Calculated properties

Pb3Sn3Se2Te4 in C2/m, +3% biaxial strain in the (010) plane
functional: DFT-LDA
computed band gap E<sub>g</sub>: 0.16 eV

HfZr<sub>2</sub>MoN<sub>4</sub> in Pmmm, No. 47
functional: AM05
remark: doubtful: it includes the strain energy of another functional's geometry
ΔE<sub>f</sub>: -1.63 eV atom⁻¹